Computed values

DFT (r2SCAN) gives the iridium–silicon anti-site defect pair in ThCr2Si2-type Ir2YSi2 (charge: 0) a site-exchange energy for two neighboring atoms of 3.40 eV.

r²SCAN+rVV10 gives the gallium–indium anti-site defect pair in luzonite-type GaIn3As4 (P-43m, no. 215) (charge: 0) a site-exchange energy for two neighboring atoms of -0.06 eV.

DFT (r2SCAN) predicts that the tin–titanium anti-site defect pair in half-Heusler SnNiTi (F-43m, no. 216) (charge: 0) has a site-exchange energy for two neighboring atoms of 3.91 eV.

DFT (r2SCAN) gives Ca and Sc on each other's sites in Ca3Sc2Ge3O12 (Ia-3d) (charge: 0) a site-exchange energy for two neighboring atoms of 1.86 eV.